r²SCAN+rVV10//rev-vdW-DF2 gives the reaction Al(C₂H₅)(CH₃O)* → Al(CH₃O)* + C₂H₅* on Al-terminated D0₂₃-ZrAl₃(110) (remark: the same calculation in rev-vdW-DF2 missed its lab check) an activation barrier from the adsorbed reactant of 0.90 eV.

HSE06 on r²SCAN geometries gives the recoil ejection of Si from the surface of Br/Si(100)-(2×1) (two Br per dimer, one on each atom) (outward kick perpendicular to the surface on the Si atom (4 Si-Si surface bonds, 3.31 Å below the top atom), 1.18 nm² supercell at 0 K) (remark: the same calculation in r2SCAN missed its lab check on differences between elements' cohesive energies) a frozen-atom removal energy (to take neutral Si far away with every atom frozen) of 9.00 eV.

HSE06 on r²SCAN geometries gives an O atom (bonded to 2 In and 1 Ga; to 2 In, 1 Ga and 1 Zn without the defect; 2.58 Å from the defect) at an O vacancy holding one H (charge -1; as H on metal; the missing O was bonded to 1 In, 1 Ga and 1 Zn; nearest metals In at 1.9 Å, Ga at 2.0 Å, Zn at 2.4 Å, In at 2.5 Å and Ga at 3.0 Å) in non-crystalline In–Ga–Zn oxide with [In]:[Ga]:[Zn] = 3:2:1 (remark: such values missed their lab check; a learned potential made the glass; it may ionize in a larger cell; metals trap two of the electrons, and in HSE06 such forms are almost never as stable as charge +1; includes a lasting rearrangement of the glass) a quadrupole coupling C_Q of ¹⁷O of 2.51 MHz.

HISS gives S_O-V_O in monoclinic HfO₂ [P2₁/c, monoclinic] (3-fold Hf-coordinated O site (mean distance 2.08 Å) and 3-fold Hf-coordinated O site (mean distance 2.08 Å), total magnetic moment 0 μB for q = 0 and 1 μB for q = -1, metastable configuration for q = 0) (remark: one charge is never the lowest (negative U); such values missed their lab check) a relaxation energy (charge 0, from the geometry of charge -1) of 0.95 eV, a Huang Rhys factor (charge 0, from the geometry of charge -1) of 30, an effective phonon energy (charge 0, along the 0/-1 configuration coordinate) of 25 meV, a relaxation energy (charge -1, from the geometry of charge 0) of 0.84 eV, a Huang Rhys factor (charge -1, from the geometry of charge 0) of 26 and an effective phonon energy (charge -1, along the 0/-1 configuration coordinate) of 25 meV.

harmonic transition-state theory on rev-vdW-DF2 predicts that the dissociation of adsorbed HCl into adsorbed Cl and H on the Si-terminated Mo₃Si(110) surface precovered with 11.8 N per nm² (simulation cell of 1.35 nm² in the surface plane) (remark: this method missed its lab check on clean surfaces' barriers; the surface itself rearranges; the layer rearranges into a lower form than its reference; an adsorbed state may be short-lived; the layer has a lower arrangement that the search missed; counts from the reactant's rearranged layer; the top may be too high, as its layer is in a higher form than the reactant's; may include a further rebuilding of the surface; the barrier may be far too high, as the top wasn't joined to the reactant; no saddle, as the path falls straight to the products) has a log10 of the forward rate constant in s⁻¹ (200 °C) of 7.7, a log10 of the forward rate constant in s⁻¹ (300 °C) of 8.5 and a log10 of the forward rate constant in s⁻¹ (400 °C) of 9.1.

r2SCAN predicts that tetragonal SiO₂ [P4₁2₁2, tetragonal] (α-cristobalite structure, shear system (010)[100], remaining stresses zero) has a true shear stress (at 1.4% shear strain) of 0.39 GPa, a true shear stress (at 3.5% shear strain) of 0.97 GPa, a true shear stress (at 7% shear strain) of 1.93 GPa, a true shear stress (at 10.5% shear strain) of 2.86 GPa, a true shear stress (at 14% shear strain) of 3.77 GPa and a true shear stress (at 17.5% shear strain) of 4.66 GPa.

HSE06 on r²SCAN geometries predicts that a Zn atom (bonded to 4 O; 2.72 Å from the defect) at interstitial H (charge -1; as a hydroxyl; nearest metals Zn at 2.4 Å, Zn at 2.5 Å, Ga at 2.6 Å, Zn at 2.7 Å and Ga at 2.9 Å) in Ga-Zn-O in the amorphous phase (Ga:Zn at. ratio 1:1) (remark: such values missed their lab check; a learned potential made the glass; metals trap two of the electrons) has a quadrupole coupling C_Q of ⁶⁷Zn of 18.9 MHz.

r²SCAN molecular dynamics gives the recoil ejection of ZnF from the surface of fluorinated wurtzite ZnO(0001), with 5.6 bridging F per nm² (outward-normal kick to the whole ZnF group incl. shared ligands, 3 Zn-O, 1 Zn-F and 2 F-Zn bonds to the surface, Zn 1.10 Å below the highest atom, 1.08 nm² cell, 0 K, one trajectory, 6.233 eV recoil, departing fragment = kicked atoms plus ligands that stayed on them, minus any that broke away) (remark: may be off, as the trajectory didn't conserve energy well) a force pulling the departing fragment back (at 198.92 fs) of 1.79 eV/Å.

transition-state theory with Eckart tunneling on ωB97M-V//ωB97X-D3(BJ) gives the reaction of Sn(CH₃)₄ with CH₃SH to form Sn(CH₃S)(CH₃)₃ and CH₄ in the gas phase (remark: this method missed its lab check on rates) a log10 of the reaction probability per collision (100 °C, high-pressure limit) of -26.9, a log10 of the reaction probability per collision (200 °C, high-pressure limit) of -22.3, a log10 of the reaction probability per collision (300 °C, high-pressure limit) of -19.2 and a log10 of the reaction probability per collision (400 °C, high-pressure limit) of -17.0.

HSE06-D3(BJ) on r²SCAN+rVV10 geometries gives an antiparallel-oriented AlSe-on-ZrS₂ heterobilayer (GaSe-type AlSe), AbC-AccA (registry given bottom first, anions in caps, strained to a shared lattice constant a) (remark: not checked against measurements) an electrostatic potential step (vacuum above minus below) of 31.7 mV.

r²SCAN+rVV10 gives Sr single atom on free-standing 1L h-BN with a four-atom vacancy cluster (one N plus three neighbours) terminated by 6 H, one per rim atom (relaxed adsorption geometry) a Bader charge of Sr of 0.20 e, a Hirshfeld moment of Sr of 0.00 μB, a net spin moment of 0.0 μB and a shortest Sr-N distance of 2.90 Å.

RPBE//rev-vdW-DF2 predicts that the reaction Pt(MeCp)(CH3)3* → Pt(cyclo[C(CH2)CHCHCHCH])(CH3)3* + H* on Pt(111) (remark: the reactant is unbound in this method, so this means little) has an activation barrier from the adsorbed reactant of 0.97 eV.

LAK on r²SCAN geometries predicts that a Zn atom (bonded to 5 O at 1.92 to 2.40 Å) in non-crystalline In–Ga–Zn oxide with [In]:[Ga]:[Zn] = 5:1:6 (quenched, defect-free, sample ID 7) (remark: such values missed their lab check; a learned potential made the glass; the sign means little, as η is near 1) has a quadrupole coupling C_Q of ⁶⁷Zn of 11.6 MHz.

r2SCAN gives an O atom (bonded to 1 In and 2 Ga; 3.97 Å from the defect) at interstitial H (charge -1; as a hydroxyl; nearest metals In at 2.4 Å, In at 2.5 Å, In at 2.5 Å, In at 2.6 Å and Ga at 3.0 Å) in In-Ga-O in the amorphous phase (In:Ga at. ratio 2:1) (remark: not checked against measurements; a learned potential made the glass; metals trap two of the electrons, and in HSE06 such forms are almost never as stable as charge +1; includes a lasting rearrangement of the glass; without the cell's charged background, about 0.2 eV higher per unit of positive charge; with the core hole its sign may differ) an initial-state O 1s binding-energy shift (relative to its element's mean in the defect-free film) of 0.21 eV and an initial-state O 1s binding-energy shift (relative to the same atom without the defect) of 0.01 eV.

r2SCAN predicts that interstitial Ti in ZrC [Fm-3m] (remark: not checked against measurements) has a solution energy (against bulk Ti) of 5.89 eV.

r²SCAN+rVV10 gives the reaction PH2* + H* → PH* + H2(g) (elimination from an adsorbed fragment; the group's H leaves with the other site's H) at a threefold atom at the trench's edge and the dimer atom that it bears (Ga-PH2 and As-H) on otherwise clean GaAs(001)-β2(2×4) (2.55 nm² cell) a H-H distance at the transition state (a bond that the reaction forms) of 0.82 Å, a P-H distance at the transition state (a bond that the reaction breaks) of 1.99 Å, a As-H distance at the transition state (a bond that the reaction breaks) of 2.33 Å and a lower bound on the transition state's imaginary frequency of 242 cm-1.

harmonic transition-state theory on optB88-vdW//rev-vdW-DF2 predicts that the elementary step *N₂H₄ → 2 *NH₂ on Mo(110) in the presence of 2.9 preadsorbed (CH₃)₃CN species per nm² (simulation cell of 1.75 nm² in the surface plane) (remark: the same calculation in rev-vdW-DF2 missed its lab check on clean surfaces' barriers) has a log10 of the forward rate constant in s⁻¹ (200 °C) of 10.7, a log10 of the forward rate constant in s⁻¹ (300 °C) of 11.1, a log10 of the forward rate constant in s⁻¹ (400 °C) of 11.5 and a log10 of the backward rate constant in s⁻¹ (300 °C, per site at unit coverages) of -15.4.

transition-state theory on RPBE//r²SCAN+rVV10 predicts that the reaction O-H* + WF6 → O-WF5* + HF (first ligand exchange) on hydroxylated α-Al2O3(0001), with 5.1 terminal OH and 5.1 bridging OH per nm² (1.37 nm² cell) (remark: r2SCAN+rVV10 missed its lab check on barriers; a lower path may exist) has a log10 of the rate of crossing the barrier in s⁻¹ (from the gas at 1 Torr, per free site, 100 °C) of -12.2, a log10 of the rate of crossing the barrier in s⁻¹ (from the gas at 1 Torr, per free site, 200 °C) of -9.5, a log10 of the rate of crossing the barrier in s⁻¹ (from the gas at 1 Torr, per free site, 300 °C) of -7.7 and a log10 of the rate of crossing the barrier in s⁻¹ (from the gas at 1 Torr, per free site, 400 °C) of -6.4.

LAK on r²SCAN geometries predicts that a Zn atom (bonded to 4 O; 3.87 Å from the defect) at an O vacancy (charge +2; the missing O was bonded to 1 Ga and 2 Zn; nearest metals Zn at 1.8 Å, Ga at 1.9 Å, Zn at 2.2 Å, Ga at 3.1 Å and Zn at 3.4 Å) in Ga-Zn-O in the amorphous phase (Ga:Zn at. ratio 1:2) (remark: such values missed their lab check; a learned potential made the glass; includes a lasting rearrangement of the glass) has a quadrupole coupling C_Q of ⁶⁷Zn of 20.9 MHz.

HSE06 predicts that interstitial O near the interface of amorphous SiO2 on amorphous InGaZnO4 (1.8 Å into the amorphous SiO2 from interface 1, bonded to 2 Si at charge +2, bonded to 2 Si at charge -2, Fermi level at the VBM of amorphous InGaZnO4, against O2 molecules) (remark: one site in one model; includes a wider rearrangement of the stack; the defect moves or rebonds away from this site; not converged with the cell's size; an unsure charge correction; its depth differs with its charge; not checked against measurements) has a formation energy (charge +2) of -0.56 eV.

r²SCAN+rVV10 gives the band of the antisymmetric N-C stretch of CH3 bonded to N (2 modes per cell) at the reacting site after the step N-H* + SiMe2(NMe2)2 → N-SiMe(NMe2)2* + CH4 on β-Si3N4(0001) with 6.0 NH2 and 6.0 NH per nm² (1.5 nm² cell) (remark: such values missed their lab check in r2SCAN+rVV10; the product may have lower forms) a harmonic wavenumber (intensity-weighted mean) of 1191 cm-1 and a harmonic wavenumber with D in place of H of 1180 cm-1.

HSE06 on r²SCAN geometries predicts that an O atom (bonded to 2 In and 1 Zn; 3.22 Å from the defect) at an O vacancy (charge +2; the missing O was bonded to 2 Ga and 2 Zn; nearest metals Ga at 2.1 Å, Zn at 2.2 Å, Zn at 2.5 Å, Ga at 2.6 Å and Ga at 3.4 Å) in non-crystalline In–Ga–Zn oxide with [In]:[Ga]:[Zn] = 1:2:1 (remark: such values missed their lab check; a learned potential made the glass) has a quadrupole coupling C_Q of ¹⁷O of 5.36 MHz.

PBEsol on HSE06 geometries gives Ni_La in hexagonal La₂O₃ (charge -2, spin 1/2, about C1 symmetry, nucleus: La with 7 O at 2.33 to 2.98 Å, 3.51 Å from the atom with the most spin, mean of 2 alike) a net spin on the atom (in its Voronoi cell) of 0.002 electrons.

r²SCAN with HSE06 band edges gives Ag_Al in monoclinic ordered Ga₀.₁₂₅Al₀.₈₇₅N [Cm, monoclinic] (atomically ordered alloy, substitution at the 2a Wyckoff site, 4 neighbouring N atoms, average site–N distance 1.90 Å) (remark: a further charge may be stable) a highest stable charge of 1 e and a lowest stable charge of -2 e.